| Formula | Symmetry | Case | Method | Remark | Mean lateral strain ε_lat [%] |
|---|---|---|---|---|---|
| BaZrO2 | R3m | -1% strain applied along the [0001] axis | PBE | - | 0.140 |
| hausmannite (manganese(II,III) oxide) | - | -1.5% strain applied along the [001] axis | PBE | not the ground state | 0.423 |
| AuCuSn8 | C222 | -1% strain applied along the [010] axis | PBE | doubtful: the k-mesh, or the interpolation on it, may be too coarse | 0.306 |
| Mg4GeSiO8 | P3m1 | +0.8% uniaxial strain along [0001] | r2SCAN | - | -0.191 |
| ordered LiTa0.5Nb0.5O3 | R3 | +1.5% strain applied along the [1-100] axis | PBEsol | - | -0.310 |
| NbOsO4 | Cmmm | -1% uniaxial strain along [100] | r2SCAN | - | 0.372 |
| wurtzite zinc oxide | - | -1.5% strain applied along the [11-20] axis | PBEsol | - | 0.544 |
| TaPbSe2 | P-6m2 | -2% strain applied along the [11-20] axis | LDA | - | 0.399 |
| h-boron nitride | P63/mmc | +1.5% strain applied along the [1-100] axis | rev-vdW-DF2 | - | -0.126 |
| ordered Ta0.25Nb0.75N | P-6m2 | -0.75% strain applied along the [0001] axis | PBEsol | - | 0.136 |
| HfZrTiN3 | P3m1 | +1% strain applied along the [0001] axis | PBE | - | -0.301 |
| Sr2FeO3Cl | P4/nmm | +3% uniaxial strain along [110] | PBEsol | - | -0.805 |
| HfZr2Nb2N5 | R3m | +1% uniaxial strain along [0001] | r2SCAN | - | -0.325 |
| Na2Pd3Ni3Ge4 | P6/mmm | -0.5% strain applied along the [0001] axis | PBE | - | 0.246 |
| InGaO3 | R-3 | -0.8% strain applied along the [1-100] axis | PBE | doubtful | 0.267 |
| ZrN | P63/mmc | -1% uniaxial strain along [1-100] | PBE | - | 0.220 |